Calculated properties

CoNi₇ in Fm-3m, -1.5% equibiaxial strain in (001) by DFT (r2SCAN) => optical reflectance for 589 nm light 67.72 %, refractive index at 589 nm 2.527, extinction coefficient at 589 nm 4.345, refractive index at 193 nm 1.621, extinction coefficient at 193 nm 2.111
Mg₃IrO₆ in R-3, ε_biax = +2% in the (0001) plane, all other strains zero by DFT (PBEsol) => optical reflectance for 589 nm light 30.36 %, refractive index at 589 nm 1.507, extinction coefficient at 589 nm 1.540, refractive index at 193 nm 1.772, extinction coefficient at 193 nm 1.282
Co5AgAl6 in Cmmm by DFT (PBEsol) => optical reflectance for 589 nm light 44.65 %, refractive index at 589 nm 2.365, extinction coefficient at 589 nm 2.402, refractive index at 193 nm 1.905, extinction coefficient at 193 nm 2.491
BaV4O6 in P4/mmm by DFT (r2SCAN) (remark: doubtful) => optical reflectance for 589 nm light 49.63 %, extinction coefficient at 589 nm 2.752